First-principles data

## Si(111) whose top-layer Si atoms each carry one H, etch step (*Si)3SiBr + Br(g) → (*Si)2SiBr2 + *Si• (Br• breaking the Si-Si back bond), 1.15 nm² surface cell
r2SCAN+rVV10 results
remark: not checked against measurements; without the halogen atom's spin-orbit coupling
adsorption energy before reaction (negative if bound): -0.47 eV

## a-SiO2 with 4.1 OH/nm², etch step (*O)SiF3 + H2O(g) → *OH + SiF3(OH)(g) (H2O breaking the last Si-O back bond; once the site has reacted with 2 HF), one Si at the site coordinated before the step to F at 1.56, 1.57 and 1.57 Å and O at 1.60 Å, 1.45 nm² simulation cell
r2SCAN+rVV10 results
remark: not checked against measurements; one patch of a glass that a learned potential made; one site of one small amorphous model; the surface is metastable, as it has a lower form
adsorption energy before reaction (negative if bound): -0.59 eV
overall reaction energy, separated reactants to separated products: 0.36 eV
energy of the separated products relative to the separated reactants, at the most favourable site found: 0.15 eV
reaction energy from the separated reactants to the adsorbed products, before desorption: -0.42 eV

## 2×1-reconstructed Si(001), otherwise H-terminated, reaction C2H4(g) → C2H4* (addition to dangling bonds; one C atom bonds to each site) at the two atoms of one dimer (bare Ge and bare Ge), 2.36 nm² surface cell
ωB97M-V//r2SCAN+rVV10 results
remark: not checked against measurements
adsorption energy before reaction (negative if bound): -0.73 eV
overall reaction energy, from the separated reactants to the product: -1.61 eV